With GGA-PBE, we obtain for MoZrO5 in Pm, no. 6 (under biaxial strain of -1% in the (010) plane) (remark: doubtful) an effective mass of electrons of 0.87 m_0. Calculations on AlIn3P4 in Cm, no. 8 (in the Ga3AlP4 lattice) with GGA-PBEsol yield a hole eff. mass (directional harmonic avg.) of 0.261 m_0. Calculations on V3NbC4 in Pm-3m, no. 221 with PET-OMat-S (machine-learned potential) yield a formation energy of -0.42 eV atom⁻¹. With AM05, we obtain for Nb4Pd3P8 in P-4m2 a density of states N(E) averaged over approximately EF ± 0.4 eV of 0.410 states/eV per atom. Calculations on Al4GaSb5 in Imm2, no. 44 with GGA-PBEsol yield an effective mass of electrons of 0.16 m_0. Calculations on Zr2SrBaO6 in Pmm2, no. 25 (-1.5% [010] uniaxial strain, lateral dimensions fixed) with r²SCAN (remark: doubtful: the result may have an error that comes from the set-up or the analysis) yield an effective mass of electrons of 0.54 m_0. Calculations on β-PbLi with r²SCAN+D3(BJ) yield a C44 of 18.58 GPa, a VRH Poisson's ratio of 0.347, a speed of sound (longitudinal, polycrystalline) of 2.620 km s⁻¹, a polycrystalline transverse sound velocity of 1.268 km s⁻¹ and a ΘD (elastic) of 152.6 K. With r²SCAN, we obtain for Cu3SSe2 in P4/nmm (remark: doubtful: it includes the strain energy of another functional's geometry) a formation energy of -0.12 eV atom⁻¹. With GFN1-xTB (tight binding), we obtain for Ti3HfSe8 in P-43m, no. 215 (remark: without LO-TO splitting) a highest optical phonon frequency at Γ of 195 cm-1. Calculations on Au5Ag3 in I4/mmm, no. 139 (under biaxial strain of -1% in the (110) plane) with GGA-PBE (remark: doubtful: the k-mesh, or the interpolation on it, may be too coarse) yield a density of states N(E) averaged over approximately EF ± 0.2 eV of 0.287 states/eV per atom. Calculations on W3MoSe4Te4 in Pm with rev-vdW-DF2 yield a mean atomic volume of 23.2 A^3/atom. Calculations on a freestanding sheet of GaCuBr4 (under an in-plane biaxial strain of +1%) with GGA-PBEsol yield a total energy per atom referenced to zero strain of 1.141 meV atom⁻¹ and a mean in-plane stress (σxx + σyy)/2 (negative in compression) of 0.492 N/m.